First-principles data

- HCO adsorbed on Rh(211) precovered with 2.8 CH2CHCH2 per nm², 1.07 nm² cell: rev-vdW-DF2 (remark: an adsorbed state may be short-lived) shortest C-Rh distance (adsorbate C, surface Rh) 2.08 Å, shortest O-Rh distance (adsorbate O, surface Rh) 2.09 Å, d_C–H of the adsorbed species 1.11 Å, d_C–O of the adsorbed species 1.30 Å